First-principles data

With HISS, we obtain for Cu<sub>2</sub>SnSe<sub>2</sub>S (Cmc2<sub>1</sub>) a calculated E<sub>g</sub> (HISS) of 0.80 eV and a calculated difference between the lowest direct and fundamental band gaps (E<sub>dir</sub> − E<sub>g</sub>) in HISS of 0.00 eV.

With HISS, we obtain for Mg<sub>15</sub>HgIn<sub>4</sub> (P4/mmm) a calculated E<sub>g</sub> (HISS) of 0.00 eV.